Calculated properties

According to HISS, the O vacancy neighboring Al-site Ge in alpha-aluminium oxide (space group R-3c) (spin magnetic moments of 0 and 1 μB in charge states -1 and -2, respectively) (remark: such values missed their lab check) has a reorganisation energy λ for q = -1, starting at the q = -2 equilibrium geometry of 1.49 eV and a reorganisation energy λ for q = -2, starting at the q = -1 equilibrium geometry of 2.42 eV.

According to rev-vdW-DF2, the reaction AlH2(iPr-amd)* → AlH(iPr-amd)* + H* on Al/Cu-terminated θ-CuAl2(101) (iPr-amd: N,N'-diisopropylacetamidinate) has an Al–H distance in the transition state, breaking bond of 3.46 angstrom, a magnitude of the imaginary frequency at the transition state in the rigid-slab approximation of 256 cm^-1, a net charge on the adsorbate at the saddle point (Bader partitioning) of -0.33 e and a zero-point energy correction to the forward activation energy of -0.03 eV.

According to rev-vdW-DF2, scission of surface-bound CH$_2$C(O)CHC(CH)O into surface-bound CH$_2$C(O)CHCO and CH on Pt(111) (remark: this method missed its lab check) has a reaction barrier measured from the adsorbed reactant of 0.82 eV.

According to r2SCAN+rVV10 on rescaled PBEsol geometries, a kink in the A-type step on the (111) surface of copper (space group Fm-3m) (using the kinked (15 13 23) surface without reconstruction, kink separation 11.4 Å, terraces of width 8.3 Å) (remark: this method missed its lab check; not converged with the slab's thickness or the k-mesh) has an average distance between independent, thermally generated kinks as estimated at 25 °C of 48 nm and an average distance between independent, thermally generated kinks as estimated at 200 °C of 5.6 nm.

According to r2SCAN+rVV10, the reaction Ge-Se + HF → Ge-F + H-Se of one molecule with one Ge-Se bond in a-GeSe (before the molecule approaches to attack Ge with 2 Se neighbours, at one 2.55 Å bond chosen for a low-lying transition state, the departing Se joined to 2 Ge at 107° to the bond) (remark: a learned potential made the glass) has a Bader atomic charge Q of the attacked germanium centre of 0.72 e and a QTAIM charge of the leaving Se atom of -0.62 e.

At the RPBE level, nickel disilicide (space group Fm-3m) (CaF2 prototype, tensile axis ∥ [111], all other σ$_{ij}$ = 0) (remark: not checked against measurements; in r2SCAN an instability sets in before the peak) shows an engineering strain corresponding to the ideal tensile strength of 28.6 %.

At the G0W0 from r2SCAN + r2SCAN+rVV10 relaxation energies level, a Ru interstitial defect in antimonselite (antimony(III) selenide) (remark: a lower state may be missing; less sure for a partly filled d or f shell; not converged with the cell's size; not checked against measurements) shows a triple donor level (3+/2+) above E$_v$ of 0.32 eV.

According to B3LYP-D4/C-PCM, the second intermediate in the aqueous cleavage of the Si-Si bond of SiHF-Si on an edge of a ten-atom cage cut from silicon and capped with H, as on a (100) face (a cluster model of silicon) by OH⁻ with N(CH3)4⁺ (3 further explicit waters, etchant at 1 mol/L, its parts already together, associative path; at this point: with the bond broken and a new group on the center) has a length of the Si–Si bond to the leaving group of 4.231 angstrom, a Si–O distance to the incoming group of 1.642 angstrom and a new bond–leaving group bond angle of 41 degrees.

At the ωB97M-V/C-PCM//B3LYP-D4 level, the aqueous cleavage of the B-O bond of B(OH)2-OSi(OH)3 (a cluster model of borosilicate glass) by HF with H3O⁺ (3 further explicit waters, etchant at 1 mol/L, its parts already together, a second alternative to the lowest path found, associative path) (remark: this method missed its lab check) shows a Gibbs free energy of activation ΔG‡ at 25 °C for the greatest climb from the reactants or any previously reached minimum of 46.8 kJ mol⁻¹.

At the TASK level, substitutional N on an O site with added F near the amorphous HfO$_2$/amorphous In$_2$O$_3$ interface (0.6 Å into the a-In$_2$O$_3$ from interface 1) (remark: one site in one model; a metastable level in HSE06; the glass itself may hold the carrier; includes a wider rearrangement of the stack; its depth differs with its charge; the same calculation in HSE06 missed its lab check) shows a (+1/0) charge transition level above the a-In$_2$O$_3$ VBM of 1.32 eV and a (0/-1) charge transition level above the a-In$_2$O$_3$ VBM of 1.04 eV.

At the PBEsol on HSE06 geometries level, F on O's site next to a vacancy of O in HfSiO4 (space group I41/amd) (charge 0, spin 1/2, about Cs symmetry, nucleus: F with 2 Hf at 2.06 to 2.27 Å and 1 Si at 2.35 Å, part of the defect, 2.35 Å from the atom with the most spin) (remark: this charge is never the stable one; in a test radical the isotropic part was over 25% off the all-electron value) shows an a$_{iso}$(¹⁹F) of 477 MHz and an axial component b of the fluorine-19 hyperfine interaction (A∥ = a$_{iso}$ + 2b) of 49.9 MHz.

According to PBEsol with a finer k-mesh on r2SCAN+rVV10 geometries, a shorted metal-ferroelectric-metal structure of Pca2_1 HfO$_2$(111) with Ru(0001) as top and bottom electrodes (6 cation planes thick, hcp Ru strained to fit the film, abrupt single-domain model, polarization counted from cubic fluorite, with 1/2 O removed for each outermost cation at its top interface, polarized toward the top interface) (remark: the same calculation in HSE06 missed its lab check) has an n-type SBH (polarization away from the interface) of 1.73 eV, an electron Schottky barrier height with polarization pointing toward the interface of 1.58 eV, a Schottky barrier for holes Φ$_{Bp}$ (P away from the contact) of 2.62 eV and a depth of the valence-band maximum below the electrode Fermi level (P toward the interface) of 2.77 eV.

According to one-shot HSE06 on r2SCAN+rVV10 orbitals and geometries, a free-standing (101) film of 6 cation layers cut from anatase (I41/amd) TiO2 (2×1 cell, bare, doped with 1 Ba for Ti and 1 O vacancy per 39 Å² cell, dopants in the outermost cation layer) (remark: the same calculation in r2SCAN+rVV10 missed its lab check) has a ΔE$_{seg}$(Ba) relative to the central layer, negative favors segregation of -1.680 eV per Ba.

According to PBEsol ΔSCF on r2SCAN geometries, Hf-site Ca neighboring O-site C in baddeleyite-type hafnium dioxide (charge +2, on the O site with 3 Hf at 2.04 to 2.14 Å, atom: C with 2 O at 1.30 to 1.34 Å, 3 Hf at 2.45 to 2.78 Å and 1 Ca at 2.52 Å, part of the defect) (remark: such values missed their lab check; less sure, as charge may have moved towards the hole) has a C 1s core-level binding energy shift relative to interstitial C in charge state +4 of -3.43 eV.

According to HSE06, interstitial-type H defect near the interface of an orthorhombic Hf$_{0.5}$Zr$_{0.5}$O$_2$(100) layer on non-crystalline SiO$_2$ (6.2 Å on the Hf$_{0.5}$Zr$_{0.5}$O$_2$ (orthorhombic) side of interface 2, bonded to 1 oxygen at charge +1 but to 1 hafnium and 1 zirconium at charge -1) (remark: one site in one model; a metastable level; the H stays a proton, with its electrons on the stack's own atoms; this method missed its lab check) has a (0/-1) charge transition level above the VBM of orthorhombic Hf$_{0.5}$Zr$_{0.5}$O$_2$ of 2.50 eV, an adiabatic (0/-1) trap level below the orthorhombic Hf$_{0.5}$Zr$_{0.5}$O$_2$ conduction band of 3.07 eV, a (0/-1) charge transition level above the a-SiO$_2$ VBM of 2.86 eV and a (0/-1) charge transition level below the CBM of amorphous SiO$_2$ of 4.61 eV.

At the r2SCAN level, an O atom (bonded to 1 Mo at 2.01 Å and 2 Hf at 2.03 to 2.05 Å; 2.9 Å from the defect's centre; 1.9 Å into the monoclinic HfO2(010) from the electrode's outer plane) at N on O's site (1.7 Å into the monoclinic HfO2(010) from the electrode's outer plane) in a stack of Mo(110)/monoclinic HfO$_2$(010)/Mo(110) with an excess of 5.6 O atoms nm⁻² (remark: one small model of the interface) shows a ground-state atoms-in-molecules (AIM) charge on O of -1.27 e and a screening charge (electrons gained) on the core-hole atom in bands within roughly 1 eV of E$_F$ of -0.03.

At the r2SCAN+rVV10 level, SiH(NMe2)3 adsorbed on bare Al(111) (0.91 intact molecules per nm²) shows a closest nonbonded contact between adsorbate H and surface Al of 2.27 angstrom and a largest Si-H bond length change upon adsorption of 0.022 angstrom.

At the ωB97M-V//ωB97X-D3(BJ) level, the reaction of SnCl$_4$ with PH$_3$ to form Sn(PH$_2$)Cl$_3$ and HCl in the gas phase shows an Eckart transmission coefficient for the highest-energy transition state at 100 °C of 2.2, an Eckart transmission coefficient for the highest-energy transition state at 200 °C of 1.6, an Eckart transmission coefficient for the highest-energy transition state at 300 °C of 1.4 and an Eckart transmission coefficient for the highest-energy transition state at 400 °C of 1.3.

At the r2SCAN level, a Zn atom (neighbours O at 1.91, 1.96 and 2.04 Å; H at 1.72 Å; nearest metal Zn at 2.76 Å; 1.72 Å from the defect) at an O vacancy holding two H (charge 0; as two H on metals; the missing O was bonded to 1 In, 1 Ga and 2 Zn; nearest metals Zn at 1.9 Å, Zn at 2.0 Å, In at 2.2 Å, Ga at 2.3 Å and Ga at 3.6 Å) in amorphous In-Ga-Zn-O (In:Ga:Zn = 1:4:1) (remark: such values missed their lab check; a learned potential made the glass; includes a lasting rearrangement of the glass) shows a ⁶⁷Zn C_Q of -20.8 MHz and an asymmetry parameter of the nuclear quadrupole interaction of 0.80.

At the r2SCAN+rVV10 level, an antipolar Pbca ZrO$_2$ (011) slab in vacuum (8 cation layers) (orientation given for a 10.1 × 5.3 × 5.1 Å bulk cell, each surface carrying 6 adsorbed H$_2$O per 74 Å²) (remark: not checked against measurements) shows an average net Bader charge of surface H$_2$O not coordinated to any cation of -0.01 e.

According to ωB97M-V//r2SCAN+rVV10, the ligand transfer F* + AlCl(CH3)2 → CH3* + AlFCl(CH3), which hands CH3 to a top Zr atom (originally bonded to 6 F; already with 1 CH3 in place of as many F) on β-phase ZrF$_4$(100) (A = 1.54 nm² per surface cell) (remark: r2SCAN+rVV10 missed its lab check on barriers; a barrierless path may exist; a higher saddle may lie on the way; a lower path may exist; the barrier may be largely the molecule's release from another site) has an activation energy from the adsorbed state of 1.07 eV, a transition state energy with respect to the separated reactants of -0.67 eV and a reverse barrier from the adsorbed products of 0.22 eV.

At the HSE06 on r2SCAN geometries level, a Ga atom (bonded to 4 O at 1.82 to 1.91 Å) in amorphous In-Ga oxide (In:Ga = 1:5) (defect-free, quenched sample 6) (remark: such values missed their lab check; a learned potential made the glass) shows a C_Q(⁷¹Ga) of -10.6 MHz.

At the HSE06 level, Si-site Ti neighboring Si-site Mg in 4H-carborundum (on two quasi-cubic Si lattice sites, total spin moment 1 μB in the -1 charge state and 0 μB in the -2 charge state) shows a ΔQ in the one-dimensional configuration coordinate diagram (-1/-2) of 0.77 amu^½ Å and a largest atomic displacement between the -1 and -2 charge states of 0.07 angstrom.

At the HISS level, La-site Sr in hexagonal lanthanum(III) oxide (spin magnetic moments of 2 and 1 μB in charge states +1 and 0, respectively) (remark: the same atoms are lower as another defect; such values missed their lab check) shows a luminescence band width at 0 K for capture of an electron by the defect with charge +1 of 0.46 eV.